r²SCAN with spin-orbit coupling run on As2 Na2 Te1 Zn3 [P6₃mc] finished: r2SCAN spin splitting at the valence band maximum = 0.000 meV, Rashba parameter at the VBM (r2SCAN) = 0.00 eV Å, CBM spin splitting (r2SCAN) = 0.000 meV, Rashba coupling strength αR at the bottom of the conduction band in r2SCAN = 0.00 eV Å, valley splitting at the valence band maximum (r2SCAN) = 0.000 meV
PBEsol, Reuss's bound at 300 K run on La3In4Ge [I4/mcm] finished: BR (300 K, PBEsol) = 57.1 GPa
r²SCAN+rVV10 run on NbC2O4 [Cm] finished: computed Eg (direct) = 2.55 eV
DFT (r2SCAN) run on LuAuO2 [R-3m] (remark: without LO-TO splitting) finished: highest phonon wavenumber at q = 0 (without LO–TO splitting) = 665 cm^-1
DFT (r2SCAN) run on K-Mg-Cd compound K₂Mg₈Cd₉ [R3̄m] finished: magnetization M = 0.00 μB per atom
DFT (r2SCAN) run on La3Ru [Pnma] finished: current spin polarisation (positive for majority spin) = 0.0 %, lowest intraband plasma frequency over all polarization directions = 1.68 eV, largest principal value of the plasma frequency tensor = 1.86 eV, product of bulk resistivity and electron mean free path = 32.6 10⁻¹⁶ Ω m², best-axis resistivity scaling figure of merit ρ0 × λ = 28.5 10⁻¹⁶ Ω m², resistivity × electron MFP, worst axis = 35.9 10⁻¹⁶ Ω m²
r²SCAN+rVV10 run on ordered CuSe₀.₂₅S₀.₇₅ [R3̄m] finished: volume per atom = 17.8 Å³/atom
r²SCAN+rVV10, averaged at 300 K run on bismuth scandium bromide (BiScBr₆) [R3̄] finished: direction-averaged hole mass = 2.33 m_e
DFT (r2SCAN) run on Ca2ScNbO6 [C2/m] finished: computed electronic band gap = 3.63 eV
r²SCAN+D4 run on Al1 F7 Hg3 O1 [Cm] finished: magnetization M = 0.00 μB per atom
DFT (r2SCAN) run on Li-Ru-Ga compound LiRuGa₂ [P4/mmm] finished: ρ_calc = 7.53 g/cc, energy relative to competing phases = -16 meV/atom, cohesive energy per atom = 3.79 eV atom⁻¹, total DOS at the Fermi energy = 0.19 per eV per atom
DFT (r2SCAN) run on Ra-Pd compound Ra₂Pd [Pa3̄] finished: magnetization M = 0.00 μB per atom